| formula | symmetry | system | functional | remark | isotropic ²⁹Si hyperfine parameter A_iso [MHz] | anisotropic part b of the silicon-29 hyperfine interaction (where A∥ = a + 2b) [MHz] |
|---|---|---|---|---|---|---|
| diamond cubic Si | Fd-3m | Al on Si's site next to S on Si's site, charge 0, spin 1/2, about Cs symmetry, nucleus: Si with 3 Si at 2.32 Å, with the most spin | DD-PBE0 on HSE06 geometries | the isotropic part lacks core polarization | -108 | -36.2 |